Simulation summary

When SnSiO4 (space group Pnc2) is calculated with DD-PBE0, the calculated band gap E_g is 5.33 eV.
When Ag2CuAsTe4 (space group I-4) ((110) biaxial strain, ε_∥ = +2%, ε_⊥ = 0) is calculated with DFT (r2SCAN), the calculated band gap E_g is 0.00 eV.
When VNi6Cd (space group P4/mmm) is calculated with DFT (r2SCAN), the calculated band gap E_g is 0.00 eV.
When Pb2CdSn3Se6 (space group C2/m) is calculated with DFT (r2SCAN), the calculated band gap E_g is 0.60 eV.
We ran DFT (r2SCAN) on ZnSc2ZrN4 (space group I-4) and found that its calculated band gap E_g is 2.98 eV.
We ran hybrid DFT (HSE06) on Ni6In5Sn (space group R32) (applied [0001]–[1-100] shear of +1.5%) and found that its calculated band gap E_g is 0.00 eV.
We ran DFT (r2SCAN) on Ta3In (space group P4/mmm) ((100) biaxial strain, ε_∥ = +2.4%, ε_⊥ = 0) and found that its calculated band gap E_g is 0.00 eV.
We ran HSE03 on V2MoTi (space group Immm) and found that its calculated band gap E_g is 0.00 eV.
We ran hybrid DFT (HSE06) on Sn2Ge2SSe3 (space group R3m) and found that its calculated band gap E_g is 0.42 eV.
When Cd3Hg2SeTe4 (space group R3m) (-1.6% (10-10) biaxial strain) is calculated with hybrid DFT (HSE06), the calculated band gap E_g is 0.61 eV.
When GaAlO2 (space group R-3m) (+1.2% uniaxial strain along [1-100]) is calculated with r2SCAN+D4, the calculated band gap E_g is 0.00 eV.
When rhombohedral graphite (C) is calculated with vdW-DF-cx, the calculated band gap E_g is 0.00 eV. In the lab, C (diamond II, Fd-3m) shows a band gap of 5.47 eV.
When Pb5Se4Te (space group R-3m) (at a pressure of 8 GPa) is calculated with hybrid DFT (HSE06), the calculated band gap E_g is 0.36 eV.
When SrO2 (space group Immm) is calculated with BEEF-vdW, the calculated band gap E_g is 2.18 eV.
We ran EV93 on Ba3SrTa2O9 (space group P-3m1) and found that its calculated band gap E_g is 3.78 eV.
We ran DFT-PBEsol on beta-ErH2 (-2% (110) biaxial strain) and found that its calculated band gap E_g is 0.00 eV.